| formula | symmetry | system | method | result |
|---|---|---|---|---|
| 2H-Si0.5Ge0.5 | - | - | DFT (PBEsol) | GH 57.01 GPa; E_VRH 138.7 GPa; energy relative to the Imm2 phase 17.56 meV/atom; Voigt-Reuss-Hill Poisson ratio ν_VRH 0.216; theoretical Vickers hardness (Hv, empirical model) 8.609 GPa |
| orthorhombic KMgHBr2 | Pmmm, No. 47 | - | MACE-MPA-0 (machine-learned potential) | bulk elastic modulus 27 GPa |
| NbMoS4 | - | ultrathin sheet | DFT (PBEsol) | work function 6.06 eV |
| orthorhombic TlGaPAs | Pmm2, No. 25 | - | r²SCAN+D3(BJ) | volume 24.7 A^3/atom |
| HfNbTi2Si4 | Pmmm | at 5 GPa | DFT (r2SCAN) | DOS near EF (about ±0.2 eV) 0.493 states/eV per atom |
| B3 AlAs | - | (001) biaxial strain, ε = -4.5% | DFT-LDA | ΔE vs. the undeformed cell 34.52 meV/atom; mean in-plane stress σ∥ (positive = tensile) -5.742 GPa |
| monoclinic ordered Ta0.6Nb0.4C | C2/m, No. 12 | (001) biaxial strain, ε = -1% | DFT (PBEsol) | DOS near EF (about ±0.2 eV) 0.322 states/eV per atom; ΔE vs. the undeformed cell 5.217 meV/atom; mean in-plane stress σ∥ (positive = tensile) -7.572 GPa |
| orthorhombic MgNiZn | Imma, No. 74 | - | DFT (PBEsol) | lattice parameter a 4.912 Å; lattice parameter b 5.066 Å; c-axis length 6.770 Å; theoretical density 5.849 g/cc; average nearest-neighbor distance ⟨dNN⟩ 2.558 Å; minimum distance from Ni to its nearest neighbors 2.445 Å |
| orthorhombic LaAlO3 | Imma, No. 74 | -1% [001] uniaxial strain | DFT (PBEsol) | ΔE vs. the undeformed cell 1.190 meV/atom; σ (uniaxial, tension positive) -3.308 GPa |
| tetragonal Cs2PdI6 | I4/mmm, No. 139 | (001) biaxial strain, ε = -0.5% | DFT (PBEsol) | out-of-plane strain normal to (001) 0.117 % |
| cubic Zn3Bi2 | Pn-3m, No. 224 | - | SevenNet-0 (machine-learned potential) | ΔEf 0.24 eV/atom |
| tetragonal CsRbFCl | P4/mmm, No. 123 | - | DFT (PBEsol) | theoretical electronic band gap 4.50 eV |
| tetragonal SrCaGaTaO6 | I-4, No. 82 | +3.6% biaxial strain parallel to (001), zero out-of-plane strain | PBE0@PBE | theoretical lowest direct bandgap 6.596 eV |
| orthorhombic Fe2CoPd3Ni2 | Pmmm, No. 47 | (100) biaxial strain, ε = -1.5% | DFT-LDA | theoretical electronic band gap 0.00 eV |
| orthorhombic Fe2CoPt3Ni2 | Cmmm, No. 65 | - | EAM (force field) | min. optical phonon freq. at Γ (imag. as negative) 63.57 cm^-1 |
| monoclinic In2GeSiO7 | Cm, No. 8 | applied [100]–[010] shear of +4.5% | rSCAN | theoretical electronic band gap 3.13 eV |